crystal  system  method  remark  result
melt-quenched amorphous InGaZnO₄ (quench rate 3 K/ps)  O atom (bonded to 3 In and 1 Zn; 3.84 Å from the defect) at interstitial H (charge +1; as a hydroxyl; nearest metals Ga at 2.3 Å, Ga at 2.7 Å, In at 2.8 Å, Zn at 2.9 Å and In at 3.0 Å)  HSE06 on r²SCAN geometries  such values missed their lab check; a learned potential made the glass; includes a lasting rearrangement of the glass; the sign means little, as η is near 1  ¹⁷O quadrupolar coupling constant C_Q -1.63 MHz
dried amorphous SiO₂ substrate with exposed, strained silicon sites and 1.4 × 10¹⁴ free OH groups per cm²  F atom (in FN; bonded to N; accepting an H bond from O) of reacted NF3 (split into FNO (with O from the slab, with no bond to the surface) and 2 × F (on Si)), coverage 0.69 × 10¹⁴ cm⁻²  HSE06 ΔSCF on r²SCAN+rVV10 geometries  not checked against measurements; one small patch, and a learned potential made the glass; the surface is metastable, as it has a lower form; other products may be lower; less sure, as electrons probably drifted into a level that the hole pulls down  F 1s binding energy minus that of F bonded to N in gaseous NF₃ -4.60 eV